SiOCH, modeled as methylated amorphous SiO<sub>2</sub> with 2.8 Si-CH<sub>3</sub> and 1.4 OH per nm², reaction O-H* + BuCHCH2 → O-(BuCHCH2·H)* (BuCHCH2 = 1-hexene), slab cell with a surface area of 1.45 nm² by ωB97M-V//r2SCAN+rVV10 (remark: r2SCAN+rVV10 missed its lab check on barriers; one patch of a glass that a learned potential made; the slab may have a lower form) => activation barrier (from the adsorbed state) 2.03 eV, transition-state energy (relative to the separated reactants) 1.33 eV
Cl-covered Si(001)-2×1, reaction H2(g) + Cl* → H* + HCl(g) (exchange with a surface group; the two bonds swap partners) at a surface Si atom, 2.36 nm² cell by ωB97M-V//r2SCAN+rVV10 with a CCSD(T) cluster correction (remark: not checked against measurements) => activation barrier (from the adsorbed state) 2.16 eV, transition-state energy (relative to the separated reactants) 2.12 eV, reverse barrier (from the adsorbed products) 1.55 eV